DFT results

With r²SCAN+rVV10, we obtain for single Nb atom on suspended graphene with a one-ring pore (six C atoms removed) and N substituted at its 6 rim sites (at the site where it adsorbs) (remark: the spin state depends on the k-mesh) a Hirshfeld moment of Nb of 2.52 μB and a net spin moment of 1.01 μB. With r²SCAN, we obtain for a Zn atom (bonded to 4 O; 3.60 Å from the defect) at interstitial H (charge -1; as H on metal; nearest metals Zn at 1.7 Å, Zn at 1.8 Å, Zn at 2.4 Å, Zn at 2.6 Å and Zn at 2.6 Å) in amorphous In-Ga-Zn-O (In:Ga:Zn = 1:1:4) (remark: such values missed their lab check; a learned potential made the glass; usually not the lowest form at this charge) a quadrupole coupling C_Q of ⁶⁷Zn of 11.8 MHz and a field-gradient asymmetry η of 0.88. With PBEsol, we obtain for orthorhombic YNiC2 (Amm2) (crystal structure from r²SCAN, cell edges a, b, c in order of increasing length) (remark: the lattice has imaginary phonons at 295 K in one or more functionals) a product ρλ of resistivity and mean free path (constant mean free path, along a) of 10.4 ×10⁻¹⁶ Ω m², a product ρλ of resistivity and mean free path (constant mean free path, along b) of 34.0 ×10⁻¹⁶ Ω m², a product ρλ of resistivity and mean free path (constant mean free path, along c) of 50.6 ×10⁻¹⁶ Ω m² and a product ρλ of resistivity and mean free path (constant mean free path, from the conductivity's mean over directions) of 20.7 ×10⁻¹⁶ Ω m². Calculations on rutile-phase TiO2 containing 2 Ga in place of Ti and 1 vacant O site per 12 formula units (lowest arrangement found, stress-free, space group Pmm2, the ideal rutile cell's axes a ≤ b) with PBEsol on r²SCAN+rVV10 geometries (remark: not checked against measurements) yield a mean Born effective charge of Ti along a of 5.68 e, a mean Born effective charge of Ti along b of 5.68 e, a mean Born effective charge of Ti along c of 7.20 e, a mean Born effective charge of Ga along a of 3.74 e, a mean Born effective charge of Ga along b of 3.74 e and a mean Born effective charge of Ga along c of 3.38 e.